First-principles data

With r²SCAN+rVV10 with HSE06 band edges, we obtain for P-62m Pd2Si(10-10) on I41/a CaZnF4(101) (remark: this method failed a lab check: a barrier's change between two metals on one substrate) an electron Schottky barrier of 2.70 eV and a hole Schottky barrier of 5.13 eV. Calculations on a HfNi2Ga/In2AsP (110) Schottky contact with r²SCAN with HSE06 band edges (remark: this method failed its lab check) yield an electron Schottky barrier of -0.40 eV and a hole Schottky barrier of 1.15 eV. With r²SCAN with HSE06 band edges, we obtain for a Sc/InGaAs2 (001) Schottky contact (remark: this method failed a lab check: a barrier's change between two contacts on one III–V crystal; this method failed a lab check: a barrier's change between two nitrides or other such compounds on Si or Ge) an electron Schottky barrier of -0.32 eV and a hole Schottky barrier of 0.84 eV. With r²SCAN with hybrid band edges, we obtain for amorphous Al1O0.6N0.6 on 4H-SiC (remark: a learned potential made the glass; this method failed a lab check: barrier for electrons) a conduction-edge offset (Al1O0.6N0.6 relative to 4H-SiC) of 0.449 eV. Calculations on an AuSb2/AlGaAs2 (110) Schottky contact with r²SCAN with HSE06 band edges (remark: this method failed its lab check) yield an electron Schottky barrier of 0.96 eV and a hole Schottky barrier of 0.78 eV. Calculations on a film of BaO on InGaAs2 with r²SCAN with hybrid band edges (remark: a learned potential made the glass; this method failed its lab check) yield a conduction-edge offset (BaO relative to InGaAs2) of 2.153 eV. With r²SCAN+rVV10 with HSE06 band edges, we obtain for R-3m Bi(01-12) on Fd-3m Ca2Ta2O7(100) (remark: this method failed a lab check: a barrier's change between two metals on one substrate) an electron Schottky barrier of 0.97 eV and a hole Schottky barrier of 2.75 eV. With r²SCAN with hybrid band edges, we obtain for a film of Ti0.9Si0.1O2 on Si3Ge (remark: a learned potential made the glass; this method failed its lab check) a conduction-edge offset (Ti0.9Si0.1O2 relative to Si3Ge) of 0.52 eV. With r²SCAN+rVV10 with HSE06 band edges, we obtain for a LiGa (100)/PbBr2 (100) Schottky contact (remark: this method failed a lab check: a barrier's change between two metals on one substrate) an electron Schottky barrier of 0.37 eV. Calculations on a film of Sc0.7Y0.3O1.5 on GaN with r²SCAN with hybrid band edges (remark: a learned potential made the glass; this method failed a lab check: barrier for electrons) yield a conduction-edge offset (Sc0.7Y0.3O1.5 relative to GaN) of 1.901 eV. With r²SCAN+rVV10 with HSE06 band edges, we obtain for the α-cristobalite-type SiO2 (111)/W (110) interface an electron Schottky barrier of 4.06 eV. As measured, W on SiO2 (amorphous) has a Schottky barrier for electrons of 3.6 eV (film, 300 K, photoelectric threshold, metal into oxide, internal photoemission). With r²SCAN+rVV10 with HSE06 band edges, we obtain for Co(0001) on SiO2(111) (α-cristobalite structure) an electron Schottky barrier of 2.67 eV. With r²SCAN+rVV10 with HSE06 band edges, we obtain for the Sr2TiO4 (001)/Bi (0001) interface an electron Schottky barrier of 1.26 eV. Calculations on the Sn (100)/PbI2 monolayer contact with r²SCAN+rVV10 with HSE06 band edges (remark: this method failed a lab check: a barrier's change between two contacts, against spectra) yield an electron Schottky barrier of -0.183 eV. Calculations on CuTe on GaAs(001) with r²SCAN with HSE06 band edges (remark: this method failed its lab check) yield an electron Schottky barrier of 0.47 eV and a hole Schottky barrier of 0.75 eV. With r²SCAN with HSE06 band edges, we obtain for an Yb/InGaP2 (110) Schottky contact (remark: this method failed a lab check: a barrier's change between two contacts on one III–V crystal; this method failed a lab check: a barrier's change between two nitrides or other such compounds on Si or Ge) an electron Schottky barrier of 0.60 eV. With r²SCAN with HSE06 band edges, we obtain for Sc on CdZnTe2(001) (remark: this method failed a lab check: a barrier's change between two contacts on one III–V crystal; this method failed a lab check: a barrier's change between two nitrides or other such compounds on Si or Ge) an electron Schottky barrier of 0.21 eV. Calculations on P21212 Pd7Se4(100) on C2/c BiO2(100) with r²SCAN+rVV10 with HSE06 band edges (remark: this method failed a lab check: a barrier's change between two metals on one substrate) yield an electron Schottky barrier of 0.23 eV. With r²SCAN with HSE06 band edges, we obtain for a Bi/InAlAs2 (001) Schottky contact (remark: this method failed a lab check: a barrier's change between two contacts on one III–V crystal; this method failed a lab check: a barrier's change between two nitrides or other such compounds on Si or Ge) an electron Schottky barrier of 0.56 eV and a hole Schottky barrier of 0.80 eV. Calculations on a film of TiO1.71N0.19 on InGaP2 with r²SCAN with hybrid band edges (remark: a learned potential made the glass; this method failed its lab check) yield a conduction-edge offset (TiO1.71N0.19 relative to InGaP2) of 0.478 eV. With r²SCAN+rVV10 with HSE06 band edges, we obtain for monolayer Bi2Te3 on NbSe2 (remark: this method failed a lab check: a barrier's change between two contacts, against spectra) an electron Schottky barrier of 0.243 eV and a hole Schottky barrier of 0.195 eV. With r²SCAN+rVV10 with HSE06 band edges, we obtain for monolayer BiOBr on VS2 (remark: this method failed a lab check: a barrier's change between two contacts, against spectra) an electron Schottky barrier of 0.726 eV. Calculations on a PtSe2 (0001)/4H SiC (0001)A Schottky contact with r²SCAN+rVV10 with HSE06 band edges (remark: this method failed a lab check: a barrier's change between two metals on one substrate) yield an electron Schottky barrier of 1.76 eV and a hole Schottky barrier of 1.38 eV. Calculations on a Cr (110)/ZrCoBi (110) Schottky contact with r²SCAN+rVV10 with HSE06 band edges (remark: this method failed a lab check: a barrier's change between two metals on one substrate) yield an electron Schottky barrier of 0.36 eV. Calculations on an Y2BiO2 (103)/ZnSb (001) Schottky contact with r²SCAN+rVV10 with HSE06 band edges (remark: this method failed a lab check: a barrier's change between two metals on one substrate) yield an electron Schottky barrier of 0.43 eV and a hole Schottky barrier of 0.14 eV. Calculations on P63/mmc Zr(0001) on F-43m BP(111)B with r²SCAN+rVV10 with HSE06 band edges (remark: this method failed a lab check: a barrier's change between two metals on one substrate) yield an electron Schottky barrier of 0.55 eV and a hole Schottky barrier of 1.40 eV. Calculations on monolayer InSe on IrTe2 with r²SCAN+rVV10 with HSE06 band edges (remark: this method failed a lab check: a barrier's change between two contacts, against spectra) yield an electron Schottky barrier of 0.715 eV and a hole Schottky barrier of 1.697 eV. Calculations on Bi on In2AsP(001) with r²SCAN with HSE06 band edges (remark: this method failed a lab check: a barrier's change between two contacts on one III–V crystal; this method failed a lab check: a barrier's change between two nitrides or other such compounds on Si or Ge) yield an electron Schottky barrier of 0.18 eV. Calculations on the Nb (100)/PbI2 monolayer contact with r²SCAN+rVV10 with HSE06 band edges (remark: the sheet didn't stay whole; this method failed a lab check: a barrier's change between two contacts, against spectra) yield an electron Schottky barrier of 0.885 eV. Calculations on a NiGe/In2AsP (001) Schottky contact with r²SCAN with HSE06 band edges (remark: this method failed a lab check: a barrier's change between two contacts on one III–V crystal; this method failed a lab check: a barrier's change between two nitrides or other such compounds on Si or Ge) yield an electron Schottky barrier of -0.02 eV. With r²SCAN with hybrid band edges, we obtain for a film of BaO on SiGe (remark: a learned potential made the glass; this method failed its lab check) a conduction-edge offset (BaO relative to SiGe) of 1.132 eV. Calculations on Pnma Ru4Si3(001) on Cmc21 Bi2GeO5(110) with r²SCAN+rVV10 with HSE06 band edges (remark: this method failed a lab check: a barrier's change between two metals on one substrate) yield an electron Schottky barrier of 0.33 eV.